With r2SCAN+rVV10, we obtain for the band of the symmetric C-H stretch of CH3 bonded to N (one mode per cell) at the reacting site after the step (O)2Hf(NEtMe)2* + H2O → (O)2Hf(NEtMe)(OH)* + HNEtMe (earlier: Hf(NEtMe)4 binds at O-H and loses NEtMe as HNEtMe, then the grafted group loses NEtMe as HNEtMe to another O-H) on amorphous SiO2 with 4.1 OH per nm² (1.5 nm² cell) (remark: not checked against measurements; one small patch, and a learned potential made the glass; the product may have lower forms) an IR intensity per cell from the dynamic dipole normal to the surface of 1.1 km/mol.